DFT results

amorphous 1:1:2 indium-gallium-zinc oxide, Zn atom (bonded to 5 O at 1.94 to 2.18 Å), defect-free, quenched sample 4 by HSE06 on r2SCAN geometries (remark: such values missed their lab check; a learned potential made the glass) -> zinc-67 quadrupolar coupling C_Q -12.3 MHz
amorphous In-Ga-Zn oxide (In:Ga:Zn = 1:3:6), Zn atom (bonded to 5 O at 2.00 to 2.21 Å), defect-free, quenched sample 1 by HSE06 on r2SCAN geometries (remark: such values missed their lab check; a learned potential made the glass; the sign means little, as η is near 1) -> zinc-67 quadrupolar coupling C_Q -19.6 MHz
amorphous InGaZnO4, Zn atom (bonded to 5 O; 2.47 Å from the defect) at interstitial H (charge -1; as a hydroxyl; nearest metals Zn at 2.5 Å, Zn at 2.5 Å, Ga at 2.7 Å, In at 2.9 Å and Ga at 3.0 Å) by LAK on r2SCAN geometries (remark: such values missed their lab check; a learned potential made the glass; it may ionize in a larger cell; metals trap two of the electrons, and in HSE06 such forms are almost never as stable as charge +1) -> zinc-67 quadrupolar coupling C_Q -30.9 MHz
amorphous In-Zn oxide (In:Zn = 1:3), Zn atom (bonded to 3 O; to 4 O without the defect; 1.61 Å from the defect) at an O vacancy (charge 0; the missing O was bonded to 1 In and 3 Zn; nearest metals Zn at 1.6 Å, Zn at 1.8 Å, In at 1.9 Å, Zn at 3.1 Å and Zn at 3.2 Å) by r2SCAN (remark: such values missed their lab check; a learned potential made the glass; it may ionize in a larger cell) -> zinc-67 quadrupolar coupling C_Q 24.7 MHz, electric-field-gradient (EFG) asymmetry η 0.50
amorphous 1:1:4 indium-gallium-zinc oxide, Zn atom (bonded to 4 O; 3.80 Å from the defect) at an O vacancy (charge 0; the missing O was bonded to 1 Ga and 2 Zn; nearest metals Ga at 1.5 Å, Zn at 1.7 Å, Zn at 1.7 Å, Zn at 3.4 Å and Zn at 3.4 Å) by HSE06 on r2SCAN geometries (remark: such values missed their lab check; a learned potential made the glass) -> zinc-67 quadrupolar coupling C_Q 21.3 MHz
amorphous 5:1:6 indium-gallium-zinc oxide, Zn atom (bonded to 5 O; 3.20 Å from the defect) at interstitial H (charge -1; as H on metal; nearest metals In at 1.8 Å, Zn at 2.2 Å, Zn at 2.5 Å, Zn at 3.2 Å and In at 3.3 Å) by LAK on r2SCAN geometries (remark: such values missed their lab check; a learned potential made the glass; usually not the lowest form at this charge) -> zinc-67 quadrupolar coupling C_Q -22.4 MHz
amorphous 4:2:3 indium-gallium-zinc oxide, Zn atom (bonded to 4 O at 1.88 to 2.15 Å), defect-free, quenched sample 5 by LAK on r2SCAN geometries (remark: such values missed their lab check; a learned potential made the glass) -> zinc-67 quadrupolar coupling C_Q -29.5 MHz